DFT results

Crystal & Space group & Theory & Result \\
\hline
Fe2CoPd & P4/mmm & EAM (force field) & shear modulus (VRH average) 39.80 GPa; VRH-averaged elastic modulus E 110.2 GPa; C11 224.1 GPa; C12 126.5 GPa; C13 158.7 GPa; C33 154.3 GPa \\
trigonal Al6In2Te2Se3S3 & #156 & PBE+D3(BJ) & volumetric mass density 3.932 g/cm3; average nearest-neighbor distance 2.515 Å; cell length a 3.829 Å; c-axis length 32.59 Å; average nearest-neighbor distance around In (CN = 4) 2.558 Å; average nearest-neighbor distance around Al (CN = 4) 2.533 Å \\